Simulation summary

Within r2SCAN meta-GGA, V_O–N complex near the a-HfO2/a-InGa3Zn2O8 interface (0.2 Å into the amorphous HfO2 from interface 1) (remark: one site in one model; a metastable level in HSE06; the glass itself may hold the carrier; includes a wider rearrangement of the stack; the same calculation in HSE06 missed its lab check) is found to have a (0/-1) charge transition level above the VBM of amorphous InGa3Zn2O8 of 1.30 eV.
Within HISS, interstitial-type O defect near the boundary of non-crystalline Al2O3 on non-crystalline InGa3Zn2O8 (2.9 Å into the amorphous Al2O3 from interface 2, bonded to 4 Al at charge +2, bonded to 3 Al at charge -2) (remark: one site in one model; the defect moves or rebonds away from this site; the same calculation in HSE06 missed its lab check) is found to have a (+2/0) charge transition level above the VBM of amorphous InGa3Zn2O8 of 1.32 eV.